{"formula": "SiIOCH3 adsorbed on Si-terminated HfSi(210) (axes b < c < a)", "xc": "rev-vdW-DF2", "Si-I bond length within the adsorbate [Å]": 2.74}
{"formula": "In4 on S-deficient monolayer MoS2 (freestanding, one S vacancy per 16 top S sites)", "case": "before reaction with the surface", "xc": "rev-vdW-DF2", "remark": "the same calculation in r2SCAN+rVV10 missed its lab check; the flat form isn't level", "energy of the heaped or upright form less the flat-lying form [eV]": 0.26}
{"formula": "the reaction HCHO* → HCO* + H* on Ru(0001) precovered with 2.5 acac per nm²", "case": "1.59 nm² cell, acac: acetylacetonate", "xc": "rev-vdW-DF2", "remark": "this method missed its lab check on clean surfaces' barriers; the clean surface's cell may differ in width", "energy of the transition state less that on the clean surface, both relative to the gas [eV]": 0.31}
{"formula": "baddeleyite (ZrO2)", "case": "defect pair of a tantalum dopant on a zirconium site and a vacancy on the zirconium sublattice, charge -3, atom: O with 2 Zr at 1.93 to 2.01 Å, 2.1 Å from the defect", "xc": "r2SCAN", "Bader charge of O (ground state) [e]": -1.19, "change in the Bader charge of O (from the perfect crystal) [e]": 0.11}
{"formula": "HfZrO4", "sg": "Pc", "case": "La on Zr's site next to interstitial H, an ordered alloy, in its lowest form at each charge", "xc": "HSE06", "remark": "not checked against measurements", "relaxation volume (charge -2, Fermi level at the valence band top) [Å³]": 15.4, "relaxation volume (charge -2, Fermi level at the conduction band bottom) [Å³]": 11.9, "slope of the formation energy with tensile biaxial strain in the (001) plane (charge -2, Fermi level at the valence band top) [meV/%]": -188, "slope of the formation energy with tensile strain under uniaxial stress along [100] (charge -2, Fermi level at the valence band top) [meV/%]": -22}
{"formula": "polar orthorhombic HfO2 (space group Pca2_1) with 6.25% of the cations replaced by La and 6.25% by Ta", "case": "epitaxial constraint: polar phase (001), biaxial strain 0%, orientation of lowest energy for this phase, 1 SQS, Hf28La2Ta2O64", "xc": "PBEsol", "remark": "not checked against measurements", "shortest edge of the pseudocubic cell [Å]": 5.057, "middle edge of the pseudocubic cell [Å]": 5.078, "longest edge of the pseudocubic cell [Å]": 5.251}
{"formula": "insertion SiH(CH3)3(g) + GeH2(g) → CH3Si(CH3)2GeH3(g)", "xc": "CCSD(T)//ωB97X-D3(BJ)", "reaction enthalpy at 298 K [kJ/mol]": -178.1}
{"formula": "Al2O3 on As-terminated In0.5Ga0.5As(001)", "case": "As dangling bond (backed by one As, one Ga and one In) with added F (charge -1; spin moment 1 μB; 0.2 Å into the In0.5Ga0.5As from the interface; nearest its centre are F at 1.4 Å, As at 1.4 Å and Al at 2.8 Å) in a stack", "xc": "PBEsol on HSE06 geometries", "remark": "atoms' shifts narrowly missed their lab check; one small model of the interface; the alloy is an ordered stand-in; the passivant doesn't stay bonded at the defect; the defect has rebonded away from its first site", "initial-state As 3d binding-energy shift caused by the defect (one atom 1.4 Å from the defect's centre) [eV]": -0.23, "initial-state Al 2p binding-energy shift caused by the defect (one atom 2.8 Å from the defect's centre) [eV]": -0.95, "initial-state O 1s binding-energy shift caused by the defect (one atom 2.8 Å from the defect's centre) [eV]": -0.95, "initial-state In 3d binding-energy shift caused by the defect (one atom 2.9 Å from the defect's centre) [eV]": -0.19, "initial-state O 1s binding-energy shift caused by the defect (one atom 3.0 Å from the defect's centre) [eV]": -0.47, "initial-state As 3d binding-energy shift caused by the defect (one atom 3.3 Å from the defect's centre) [eV]": -0.20}
{"formula": "gaseous Rh(thd)(CO)2", "case": "name: dicarbonyl(2,2,6,6-tetramethyl-3,5-heptanedionato)rhodium", "xc": "G0W0@ωB97X-D3(BJ)//ωB97X-D3(BJ)", "remark": "not checked against measurements", "binding energy of occupied level 13 (counted from the highest, with levels of like energy grouped) [eV]": 13.3, "binding energy of occupied level 14 (counted from the highest, with levels of like energy grouped) [eV]": 13.7, "binding energy of occupied level 15 (counted from the highest, with levels of like energy grouped) [eV]": 13.7, "binding energy of occupied level 16 (counted from the highest, with levels of like energy grouped) [eV]": 14.1, "binding energy of occupied level 17 (counted from the highest, with levels of like energy grouped) [eV]": 14.2, "binding energy of occupied level 18 (counted from the highest, with levels of like energy grouped) [eV]": 14.4}
{"formula": "HCOOH(ads) → COOH(ads) + H(ads) on Ir(211) at a CO precoverage of 9.1 nm⁻²", "case": "supercell area of 1.09 nm²", "xc": "harmonic transition-state theory on r2SCAN+rVV10//rev-vdW-DF2", "remark": "the same calculation in rev-vdW-DF2 missed its lab check on clean surfaces' barriers; any barrier to entering the layer is left out", "log10 of the reaction probability per collision from the gas (300 °C, if the layer doesn't block it)": -3.2}
{"formula": "α-quartz GeO2", "sg": "P3121, #152", "case": "interstitial gold", "xc": "HSE06", "remark": "a lower state may be missing; spin-orbit coupling matters here, and is left out; less sure for a partly filled d or f shell; the host's gap may be too narrow; this method missed its lab check", "transition level above valence band (+2/+1) [eV]": 1.31, "transition level below conduction band (+2/+1) [eV]": 4.27, "transition level above valence band (+1/-1) [eV]": 4.55, "transition level below conduction band (+1/-1) [eV]": 1.04}
{"formula": "H3O⁺-assisted B–O bond scission by aqueous H3PO4 in the BF2–OSi(OH)3 cluster model of borosilicate glass", "case": "reactants plus 3 explicit H2O, preformed etchant complex conc. 1 M, associative mechanism", "xc": "LC-ωPBE-D3(BJ)/SMD//B3LYP-D4", "remark": "this method missed its lab check", "Gibbs energy barrier at 25 °C (largest rise from the reactants or any minimum reached first) [kJ/mol]": 56.2, "log10 of the Eyring rate per bond in s⁻¹ (25 °C, 1 mol/L of preassociated etchant)": 2.9}
{"formula": "Al_Zn-doped MgZnO2 (Pmc21) at 12.5% site fraction, 2.6×10²¹ Al/cm³", "case": "periodically doped ordered alloy, neutral impurities, r2SCAN cell parameters from before doping, excluding SOC", "xc": "r2SCAN", "remark": "not checked against measurements", "shift on doping of the lowest level into which the valence band edge splits [eV]": -0.511, "spectral weight of the lowest level into which the valence band edge splits [%]": 10, "shift on doping of the second-lowest level into which the valence band edge splits [eV]": -0.060, "spectral weight of the second-lowest level into which the valence band edge splits [%]": 73}
{"formula": "Ce-doped Zn2SnO4 (P4122), 25% Ce_Sn, 3.1×10²¹ cm⁻³", "case": "periodically repeated neutral dopants, lattice constants fixed at the undoped r2SCAN values, no SOC", "xc": "HSE06 on r2SCAN geometries", "remark": "not checked against measurements", "shift of the valence band edge on doping (aligned at the host's cores) [eV]": 0.006, "spectral weight kept by the valence band edge [%]": 93, "share of the valence band edge on Ce [%]": 0.8, "shift of the conduction band edge on doping (aligned at the host's cores) [eV]": 0.326, "spectral weight kept by the conduction band edge [%]": 80, "share of the conduction band edge on Ce [%]": 3.4}
{"formula": "cubic GaP", "case": "titanium dopant on a gallium site, total magnetic moment 1 μB for q = 0 and 2 μB for q = -1", "xc": "DD-r2SCAN", "transition level above valence band (0/-1) [eV]": 1.52, "transition level below conduction band (0/-1) [eV]": 0.83, "observed": "GaP (F-43m): defect level below the conduction band 0.5 eV (for Ti, acceptor, substitutional, DLTS and DLOS), defect level below the conduction band 0.5 eV (for Ti, acceptor)"}
{"formula": "sphalerite-type CdTe", "case": "interstitial sodium", "xc": "r2SCAN+rVV10 with HSE06 band edges", "remark": "a lower state may be missing", "highest stable charge [e]": 1, "lowest stable charge [e]": 0.00}
{"formula": "hafnon (HfSiO4)", "case": "defect pair of a fluorine dopant on an oxygen site and a lanthanum dopant on a hafnium site, charge -1, spin 1/2, about Cs symmetry, nucleus: Hf with 7 O at 2.07 to 2.22 Å and 1 F at 2.37 Å, 3.31 Å from the atom with the most spin", "xc": "r2SCAN on HSE06 geometries", "remark": "this charge is never the stable one", "net spin on the atom (in its Voronoi cell) [electrons]": 0.018}
{"formula": "non-crystalline Ga-Zn oxide of metal composition Ga:Zn = 5:1", "case": "O atom (bonded to 2 Ga and 1 Zn; to 3 Ga and 1 Zn without the defect; 3.19 Å from the defect) at an O vacancy holding one H (charge -1; as H on metal; the missing O was bonded to 3 Ga; nearest metals Ga at 1.9 Å, Ga at 2.0 Å, Ga at 2.5 Å, Ga at 2.9 Å and Zn at 3.0 Å)", "xc": "LAK on r2SCAN geometries", "remark": "such values missed their lab check; a learned potential made the glass; metals trap two of the electrons; includes a lasting rearrangement of the glass", "quadrupole coupling C_Q of ¹⁷O [MHz]": 4.19}
{"formula": "atomic I on Si-terminated TaSi2(10-12) with 11.8 Si per nm² preadsorbed", "case": "supercell area of 1.53 nm²", "xc": "rev-vdW-DF2", "shortest bond from adsorbate I to surface Si [Å]": 2.48}
{"formula": "hydroxylated (0001) surface of α-Al2O3 at a bridging OH coverage of 15.3 nm⁻²", "case": "band of the O-H stretch of hydrogen-bonded OH bonded to two Al (the lower in wavenumber of 2 such; 3 modes per cell) at the reacting site before the step O-SiMe3* + ZnEt2 → O-ZnEt* + SiMe3Et (earlier: SiMe3(NMe2) binds at O-H and loses NMe2 as HNMe2), 1.4 nm² surface cell", "xc": "r2SCAN+rVV10", "remark": "not checked against measurements", "infrared intensity (per cell, field normal to the surface) [km/mol]": 4.6}
{"formula": "La-doped HfO2/SiO2/Si(001)", "case": "mean line of the regular Hf atoms inside the amorphous HfO2 in a stack", "xc": "PBEsol ΔSCF on HSE06 geometries", "remark": "one small model of the interface", "difference of the Hf 4f binding energy from that of gaseous HfF4 (the solid's counted from the valence band maximum of Si, and the gas's from the vacuum level) [eV]": -8.57}
{"formula": "non-crystalline In-Zn oxide of metal composition In:Zn = 1:2", "case": "O atom (bonded to 1 In and 3 Zn; 3.00 Å from the defect) at an O vacancy (charge 0; the missing O was bonded to 4 Zn; nearest metals Zn at 1.4 Å, Zn at 1.6 Å, Zn at 1.7 Å, Zn at 2.3 Å and Zn at 3.1 Å)", "xc": "r2SCAN", "remark": "not checked against measurements; a learned potential made the glass; with the core hole its sign may differ", "initial-state O 1s binding-energy shift (relative to its element's mean in the defect-free film) [eV]": 0.30, "initial-state O 1s binding-energy shift (relative to the same atom without the defect) [eV]": 0.02}
{"formula": "Cd-doped wurtzite ZnO with Cd on 25% of cation sites", "case": "(0001)-oriented film at +3% biaxial strain, single Zn36Cd12O48 special quasirandom structure, lowest unconstrained polarization-switching path found for 48 formula units", "xc": "HSE06 on r2SCAN+rVV10 geometries", "remark": "not checked against measurements", "switching barrier [meV per formula unit]": 43.8}
{"formula": "non-crystalline Ga-Zn oxide of metal composition Ga:Zn = 1:2", "case": "Zn atom (bonded to 3 O; 3.90 Å from the defect) at interstitial H (charge -1; as H on metal; nearest metals Zn at 1.6 Å, Zn at 1.7 Å, Zn at 2.9 Å, Zn at 3.1 Å and Ga at 3.2 Å)", "xc": "r2SCAN", "remark": "such values missed their lab check; a learned potential made the glass; usually not the lowest form at this charge", "quadrupole coupling C_Q of ⁶⁷Zn [MHz]": 55.6, "field-gradient asymmetry η": 0.44}